With spin-polarized r2SCAN+rVV10 on geometries relaxed without spin, we obtain for a shorted capacitor of wurtzite Al0.67Sc0.33N (0001) between Ti-ended TiN(111) electrodes (8 cation planes thick, ordered alloy with zigzag chains of the rarer cation, rock-salt TiN strained to fit the film, abrupt single-domain model, with Mo in place of the metal of the electrode's first plane at its top interface) (remark: not checked against measurements; the electrode is strained by up to 5.6%; an electrode reconstructed) an E_up − E_down per unit area of -0.56 J m-2. With RPBE-D3//r2SCAN+rVV10, we obtain for PH3 adsorbate on α-quartz SiO2(0001) with 9.7 F atoms nm⁻² (coverage 0.70 per nm², intact) (remark: not checked against measurements) an adsorption energy, negative when adsorption is favourable of -0.15 eV. Calculations on Cd_{Te} in CdTe (charge +2) with r2SCAN (remark: such values missed their lab check, which had only other elements) yield a defect-induced change in the 3d binding energy of one cadmium atom 0.0 Å from the center of the defect (initial-state model, relative to the perfect crystal) of 0.91 eV, a mean initial-state Cd 3d binding energy shift of 3 atoms at 3.3 Å from the defect centre, relative to the pristine crystal of 0.89 eV, a defect-induced change in the 3d binding energy of one cadmium atom 3.4 Å from the center of the defect (initial-state model, relative to the perfect crystal) of 0.90 eV, a mean initial-state Te 3d binding energy shift of 3 atoms at 4.6 Å from the defect centre, relative to the pristine crystal of 0.59 eV and a mean initial-state Te 3d binding energy shift of 8 atoms at 4.7 Å from the defect centre, relative to the pristine crystal of 0.60 eV. Calculations on CHOH(ad) on a Rh(111) slab preloaded with 1.9 C5H4Et groups per nm² (1.57 nm² cell) with optB88-vdW//rev-vdW-DF2 (remark: the same calculation in rev-vdW-DF2 missed its lab check on clean surfaces; the clean surface's cell may differ in width) yield a change in adsorbate binding energy from the clean surface (positive = weakened, negative = strengthened) of 0.05 eV.